Computed values

When Si3H8 adsorbed on Si-terminated TaSi2(10-12) precovered with 7.9 Cl per nm² (1.53 nm² cell) is calculated with rev-vdW-DF2 (remark: this method missed its lab check on clean surfaces; the surface itself rearranges; the layer rearranges into a lower form than its reference; an adsorbed state may be short-lived; it may split as it lands; may include a further rebuilding of the surface; the clean surface was searched harder than the layer; it binds differently on the clean surface), the change in adsorption energy from the clean surface (positive if weaker) is 0.74 eV.
We ran r2SCAN+rVV10//rev-vdW-DF2 on the reaction RuCp2* + O* → Ru(cyclo[CCHCHCHCH])(Cp)* + OH* on Ru(10-15) precovered with 8.9 O per nm² (supercell area of 1.69 nm²) (remark: the same calculation in rev-vdW-DF2 missed its lab check on clean surfaces' barriers; the layer rearranges into a higher form than its reference, and a lower one may exist; an adsorbate's ring lies on the surface, and has nearly left its metal; the layer rearranges into a lower form than its reference; the layer has a lower arrangement that the search missed; the barrier may be far too high, as the path may not begin at the reactant's lowest pose; the search may have missed a lower arrangement of the layer) and found that its activation barrier from the separately adsorbed reactants is 1.92 eV.
When an O atom (bonded to 2 In and 2 Zn; 3.66 Å from the defect) at an O vacancy (charge 0; the missing O was bonded to 2 In and 2 Zn; nearest metals Zn at 1.8 Å, In at 1.9 Å, Zn at 2.1 Å, In at 2.4 Å and Ga at 3.4 Å) in amorphous InGaZnO_x (In/Ga/Zn molar ratio 4/2/3) is calculated with HSE06 on r2SCAN geometries (remark: such values missed their lab check; a learned potential made the glass), the quadrupole coupling C_Q of ¹⁷O is 1.71 MHz.
We ran r2SCAN+rVV10 on a neutral Bi atom on Ge's site in (2×1) phase of H-covered Ge(001) (1.28 nm² supercell) (remark: this method missed its lab check) and found that its segregation energy from the ninth atomic layer to the third atomic layer (between the dimer rows) (negative if favourable) is -0.31 eV, its segregation energy from the ninth atomic layer to the third atomic layer (under a dimer row) (negative if favourable) is 0.00 eV, its segregation energy from the ninth atomic layer to the fourth atomic layer (between the dimer rows) (negative if favourable) is -0.22 eV, its segregation energy from the ninth atomic layer to the fourth atomic layer (under a dimer row) (negative if favourable) is 0.09 eV, its segregation energy from the ninth atomic layer to the sixth atomic layer (negative if favourable) is -0.02 eV and its segregation energy from the ninth atomic layer to the top atomic layer, with that site's H gone to the gas as ½ H2 (negative if favourable) is -1.69 eV.
When the band of the bend of CH bonded to two C and Pt (mixed with the bend of CH bonded to two C and Ir; the 3rd highest in wavenumber of 4 such; 2 modes per cell) at the reacting site after the step Pt(MeCp)Me3 → Pt(MeCp)Me2* + Me* on bare Ir(111) (1.0 nm² cell) is calculated with r2SCAN+rVV10 (remark: such values missed their lab check in r2SCAN+rVV10; other bonds also changed, which the equation doesn't show; the product may have lower forms), the harmonic wavenumber (intensity-weighted mean) is 914 cm-1.
When the ZrCl4/InAs(110) adsorption system with a bare substrate (intact molecule, surface coverage 0.64 nm^-2) is calculated with r2SCAN+rVV10 (remark: this method missed its lab check), the adsorption energy (negative if bound) is -1.31 eV.
When 1,3-C6H8 on CH2CHCH2-precovered Mo(110) (2.7 nm⁻²) (1.12 nm² cell, chd: 1,3-cyclohexadiene) is calculated with r2SCAN+rVV10//rev-vdW-DF2 (remark: the same calculation in rev-vdW-DF2 missed its lab check on clean surfaces), the adsorption energy (negative if bound) is -1.99 eV and the change in adsorption energy from the clean surface (positive if weaker) is 1.06 eV.
We ran rev-vdW-DF2 on the reaction C2H6* → 2 CH3* on Sc/Si-terminated ScSi(010) (axes c < a < b) (remark: this method missed its lab check) and found that its activation barrier from the adsorbed reactant is 2.14 eV and its energy of the transition state relative to the gas-phase reactant is 1.77 eV.
When a Ge dangling bond (backed by three Si) near the interface of SiO2 on relaxed Si0.75Ge0.25(001) (0.5 Å into the Si0.75Ge0.25 from interface 2, total charge +1, reaction: Ge-H → bare Ge + H in a nearby bond) is calculated with HSE06 (remark: one path at one site in one model; the products have a lower arrangement; this method missed its lab check), the energy of the final state relative to the neutral passivated site alone and a hole at the valence edge of Si0.75Ge0.25 is 1.79 eV.
We ran rev-vdW-DF2 on the reaction NiCp(NO)(g) + HCHO(g) → Ni(s) + 5/2 C2H2(g) + CO(g) + H2(g) + NO(g) (remark: this method missed its lab check, putting depositions too far uphill) and found that its electronic reaction energy is 6.70 eV, its reaction free energy with each gas at 1 bar (200 °C) is 3.67 eV, its reaction free energy with each gas at 1 bar (300 °C) is 3.13 eV and its reaction free energy with each gas at 1 bar (400 °C) is 2.58 eV.
When the band of the O-H stretch of weakly hydrogen-bonded OH bonded to Si (one mode per cell) at the reacting site after the step O-H* + O-Hf(NEtMe)3* → (O)2Hf(NEtMe)2* + HNEtMe (earlier: Hf(NEtMe)4 binds at O-H and loses NEtMe as HNEtMe) on amorphous SiO2 with 4.1 OH/nm² (1.5 nm² surface cell) is calculated with PBEsol (remark: one small patch, and a learned potential made the glass; the product may have lower forms), the mean length of the stretching bonds is 0.977 Å.
When a surface Zn atom (bonded to 2 O, and to 2 F of the adsorbate; 0.2 Å above the adsorbate-free surface's top heavy atom) beside intact adsorbed MoF6 on ZnO(10-10) (wurtzite, clean surface) (θ = 0.75 nm⁻²) is calculated with r2SCAN on r2SCAN+rVV10 geometries (remark: at best metastable, as a reacted form is lower; a bond of the surface opens), the Bader charge of Zn (ground state) is 1.39 e and the Bader charge of Zn (with the core hole, counting its charge) is 1.96 e.
We ran r2SCAN with semicore states on an O atom (bonded to 3 In and 1 Zn at 1.98 to 2.28 Å) in amorphous InGaZnO_x (In/Ga/Zn molar ratio 2/1/1) (pristine structure from quench run 8) (remark: such values missed their lab check; a learned potential made the glass) and found that its quadrupole coupling C_Q of ¹⁷O is 1.70 MHz.
When the reaction Fe(CO)5 → Fe(CO)4* + CO (neutral ligand's displacement) on hydroxylated (0001) surface of α-Al2O3 with a bridging OH density of 15.3 nm⁻² (1.37 nm² supercell) is calculated with transition-state theory on HSE06-D3(BJ)//r2SCAN+rVV10 (remark: not checked against measurements), the log10 of the rate constant of crossing the barrier in s⁻¹ (from the adsorbed state, 300 °C) is -1.7 and the log10 of the rate constant of crossing the barrier in s⁻¹ (from the adsorbed state, 400 °C) is 0.6.
We ran HSE06 on r2SCAN geometries on an O atom (of a hydroxyl; neighbours In at 2.21 Å (which has 6 O), In at 2.24 Å (5 O), In at 2.37 Å (6 O); H at 0.992 Å; 0.99 Å from the defect) at interstitial H (charge +1; as a hydroxyl; nearest metals Ga at 2.5 Å, In at 2.6 Å, In at 2.6 Å, In at 2.9 Å and In at 3.1 Å) in amorphous In-Ga-Zn oxide (In:Ga:Zn = 5:1:3) (remark: such values missed their lab check; a learned potential made the glass) and found that its quadrupole coupling C_Q of ¹⁷O is -4.89 MHz and its field-gradient asymmetry η is 0.51.
When a single Co adatom on the Cu(111) surface alloy with 25 at.% Zn in the outermost layer is calculated with RPBE (remark: not checked against measurements; the added element's arrangement is assumed), the hopping diffusion barrier in the easiest direction is 0.208 eV.